Computed values

gaseous PH2(NEt2), name: (diethylamino)phosphine by binary-encounter-Bethe (BEB) theory on G0W0 levels//ωB97X-D3(BJ) (remark: not checked against measurements) → total electron impact ionisation cross-section at 70 eV 18.8 Å², total electron impact ionisation cross-section at 100 eV 18.0 Å², total electron impact ionisation cross-section at 200 eV 14.0 Å², total electron impact ionisation cross-section at 500 eV 8.09 Å², total electron impact ionisation cross-section at 1000 eV 4.87 Å²
gaseous InCl2(AsH3), name: (arsine)dichloroindium by binary-encounter-Bethe (BEB) theory on G0W0 levels//ωB97X-D3(BJ) (remark: not checked against measurements) → total electron impact ionisation cross-section at 70 eV 16.9 Å², total electron impact ionisation cross-section at 100 eV 16.0 Å², total electron impact ionisation cross-section at 200 eV 12.4 Å², total electron impact ionisation cross-section at 500 eV 7.20 Å², total electron impact ionisation cross-section at 1000 eV 4.36 Å²
gaseous InH(OMe)2, name: hydridodimethoxoindium by binary-encounter-Bethe (BEB) theory on G0W0 levels//ωB97X-D3(BJ) (remark: not checked against measurements) → total electron impact ionisation cross-section at 70 eV 14.5 Å², total electron impact ionisation cross-section at 100 eV 14.5 Å², total electron impact ionisation cross-section at 200 eV 12.1 Å², total electron impact ionisation cross-section at 500 eV 7.42 Å², total electron impact ionisation cross-section at 1000 eV 4.59 Å²
gaseous AlMe2(SH), name: dimethyl(sulfanyl)aluminium by binary-encounter-Bethe (BEB) theory on G0W0 levels//ωB97X-D3(BJ) (remark: not checked against measurements) → total electron impact ionisation cross-section at 70 eV 14.0 Å², total electron impact ionisation cross-section at 100 eV 13.1 Å², total electron impact ionisation cross-section at 200 eV 9.90 Å², total electron impact ionisation cross-section at 500 eV 5.57 Å², total electron impact ionisation cross-section at 1000 eV 3.32 Å²